Computed values

| Compound | Symmetry | Case | expt. | Functional | Remark | Result |
|---|---|---|---|---|---|---|
| LiMg2Pt | Fm-3m | (001) plane strained biaxially by -0.5% | - | PBEsol | - | density 6.474 g/cm³; mean distance to the nearest neighbour 2.754 Å; shortest distance from Pt to its first shell of neighbours 2.754 Å; longest distance from Pt to its first shell of neighbours 2.754 Å; strain normal to the (001) plane 0.693 % |
| SrCaNbTiO6 | F-43m | - | - | PBE | - | density 4.812 g/cm³; mean distance to the nearest neighbour 2.148 Å; lattice constant a 7.953 Å |
| Zr3Nb3Ga2 | Pmm2 | - | - | PBEsol | - | density 7.848 g/cm³; mean distance to the nearest neighbour 2.689 Å; lattice constant a 5.220 Å; lattice constant b 5.342 Å; lattice constant c 5.250 Å; mean distance from the Zr site to its 14 nearest neighbours 3.065 Å |
| FeNi2O4 | Fd-3m | -1.5% biaxial strain in the (001) plane | - | PBEsol | doubtful | density 6.226 g/cm³; mean distance to the nearest neighbour 1.829 Å; shortest distance from Ni to its first shell of neighbours 1.952 Å; longest distance from Ni to its first shell of neighbours 1.985 Å; strain normal to the (001) plane 2.318 % |
| BaZrTe3 | P63/mmc | - | - | PBEsol | - | density 6.183 g/cm³; mean distance to the nearest neighbour 3.065 Å; lattice constant a 7.642 Å; lattice constant c 6.492 Å; mean distance from the Te site to its 2 nearest neighbours 2.874 Å |
| ordered CdSe0.5Te0.5 | R3m | - | - | PBE | - | density 5.485 g/cm³; mean distance to the nearest neighbour 2.723 Å; lattice constant a 4.520 Å; lattice constant c 22.14 Å; mean distance from the Cd site to its 4 nearest neighbours 2.770 Å |
| PbLiOF | P4/nmm | - | - | PBE | - | density 7.720 g/cm³; mean distance to the nearest neighbour 2.272 Å; lattice constant a 3.639 Å; lattice constant c 8.094 Å; mean distance from the Li site to its 4 nearest neighbours 2.061 Å |
| LaGaO3 (lanthanum gallate) | P63/mmc | - | LaGaO3 (perovskite, Pnma): density = 7.208 g/cm³ (from unit-cell volume) | PBE | - | density 5.886 g/cm³; mean distance to the nearest neighbour 2.039 Å; lattice constant a 3.832 Å; lattice constant c 11.39 Å; mean distance from the La site to its 6 nearest neighbours 2.426 Å |
| BaZr3O6 | P4/mmm | - | - | PBE | - | density 5.832 g/cm³; mean distance to the nearest neighbour 2.226 Å; lattice constant a 4.175 Å; lattice constant c 8.284 Å; mean distance from the Zr site to its first shell of neighbours 2.470 Å |
| TiNbS4 | P-4m2 | - | - | PBE | - | density 3.995 g/cm³; mean distance to the nearest neighbour 2.446 Å; lattice constant a 4.241 Å; lattice constant c 6.217 Å; mean distance from the S site to its 2 nearest neighbours 2.446 Å |
| ordered AlTe0.5Se0.5 | R3m | - | - | PBE+D3(BJ) | - | density 3.949 g/cm³; mean distance to the nearest neighbour 2.549 Å; lattice constant a 3.902 Å; lattice constant c 24.92 Å; mean distance from the Al site to its 4 nearest neighbours 2.565 Å |
| ZnSnN2 (zinc tin nitride) | P3m1 | - | - | PBE | - | density 6.301 g/cm³; mean distance to the nearest neighbour 2.061 Å; lattice constant a 3.416 Å; lattice constant c 5.530 Å; mean distance from the Zn site to its 4 nearest neighbours 2.068 Å |